formula	system	method	remark	valence band maximum of the slab's upper half relative to vacuum [eV]	CBM of the slab's upper half vs. vacuum [eV]
initially bare 4H-SiC(11-20) slab + 1.9 Cl nm⁻²	1.07 nm^2 surface supercell	HSE06//r²SCAN+rVV10	r2SCAN+rVV10 missed its lab check on level shifts	-6.22	-4.77
initially bare α-Al2O3(0001), after replacing 5.1 O per nm² by 2 Br each	1.37 nm² cell	HSE06//r²SCAN+rVV10	a rebuilt layer, which a real surface needn't reach	-8.07	-3.61